An O atom (neighbours Zn at 1.97 Å (which has 4 O), Zn at 1.99 Å (4 O), In at 2.16 Å (4 O), Zn at 2.24 Å (4 O); 4.4 Å from the defect) at an O vacancy holding one H (charge 0; as H on metal; the missing O was bonded to 1 In and 2 Ga; nearest metals Ga at 1.7 Å, Ga at 1.7 Å, Zn at 2.9 Å, In at 3.4 Å and Zn at 3.5 Å) in amorphous InGaZnO4 (cooled at 270 K/ps) was studied in HSE06 on r²SCAN geometries (remark: not checked against measurements; a learned potential made the glass; this form is never the stable one in HSE06), where its A_iso(¹⁷O) equals -73.0 MHz, its smallest-magnitude principal component of the oxygen-17 hyperfine interaction equals -54.0 MHz, its ¹⁷O hyperfine principal value (intermediate in magnitude) equals -54.0 MHz and its largest-magnitude ¹⁷O A-tensor principal component equals -110 MHz.

Within LAK on r²SCAN geometries, an O atom (neighbours Ga at 1.81 Å (which has 4 O), Ga at 1.85 Å (3 O), Zn at 1.99 Å (4 O); 3.6 Å from the defect) at an O vacancy holding one H (charge 0; as H on metal; the missing O was bonded to 2 Ga and 1 Zn; nearest metals Ga at 1.7 Å, Ga at 1.9 Å, Zn at 2.0 Å, Zn at 3.1 Å and Ga at 3.3 Å) in amorphous Ga-Zn oxide (Ga:Zn = 2:1) (remark: not checked against measurements; a learned potential made the glass; it may ionize in a larger cell; this form is never the stable one in HSE06) is found to have an A_iso(¹⁷O) of -103 MHz, a smallest-magnitude principal component of the oxygen-17 hyperfine interaction of -95.0 MHz, a ¹⁷O hyperfine principal value (intermediate in magnitude) of -95.0 MHz and a largest-magnitude ¹⁷O A-tensor principal component of -119 MHz.